Simulation summary

## the reaction CHC(O)CHCO* + O* → CC(O)CHCO* + OH* on Rh(100)
r2SCAN+rVV10//rev-vdW-DF2 results
remark: the same calculation in rev-vdW-DF2 missed its lab check
activation barrier from the separately adsorbed reactants: 1.06 eV